DFT results

a (11-20)-oriented GaIn2As3 surface in P3m1, trigonal (thickness t = 6.4 Å) was studied in HSE06 hybrid DFT, where its electron affinity equals 4.3 eV. The (11-20) surface of AgAlS2 in P3m1 (8.7 Å film) was studied in DFT (PBEsol), where its IP equals 5.8 eV.